[DFT-r2SCAN] CoSnSi (F-43m) (remark: doubtful: two programs disagree under PBEsol): electrical resistivity at 300 K = 13.8 uOhm cm